{"compound": "Cs3V7O16", "space_group": "No. 1", "method": "r²SCAN+U", "density ρ [g/cm3]": 4.11, "E_compound − E_competing phases [meV per atom]": 60}
{"compound": "CsSiO2(OH)", "space_group": "No. 9", "method": "r²SCAN+rVV10", "density ρ [g/cm3]": 3.87, "E_compound − E_competing phases [meV per atom]": -20, "E_coh [eV atom⁻¹]": 5.13}
{"compound": "Zr6MoSb2", "space_group": "No. 189", "method": "DFT-r2SCAN", "density ρ [g/cm3]": 7.43, "E_coh [eV atom⁻¹]": 5.48, "electronic density of states at the Fermi level N(EF) [per eV per atom]": 0.62}
{"compound": "dinitrogen tetroxide", "space_group": "No. 14", "method": "r²SCAN+rVV10", "density ρ [g/cm3]": 2.09, "E_compound − E_competing phases [meV per atom]": -63, "E_coh [eV atom⁻¹]": 3.73, "measured": "N2O4 (solid, Im-3): density = 1.979 g/cm³ (78 K)"}
{"compound": "CsMnTe2", "space_group": "No. 119", "method": "DFT-HSE06", "density ρ [g/cm3]": 4.71}
{"compound": "barium monoferrite", "space_group": "No. 53", "method": "r²SCAN+U", "density ρ [g/cm3]": 4.80, "E_compound − E_competing phases [meV per atom]": 101, "measured": "BaFe2O4 (hexagonal, P63/mmc): density = 4.78 g/cm³ (298 K, X-ray)"}
{"compound": "ScMgGe", "space_group": "No. 129", "method": "DFT-r2SCAN", "density ρ [g/cm3]": 3.98, "E_compound − E_competing phases [meV per atom]": 93, "E_coh [eV atom⁻¹]": 3.76, "electronic density of states at the Fermi level N(EF) [per eV per atom]": 0.50}
{"compound": "rock-salt lead selenide", "method": "DFT-r2SCAN", "density ρ [g/cm3]": 8.06, "E_compound − E_competing phases [meV per atom]": -370, "E_coh [eV atom⁻¹]": 3.35, "measured": "density = 8.274 g/cm³ (NaCl type, 300 K), cohesive energy = 523 kJ/mol (heats of formation)"}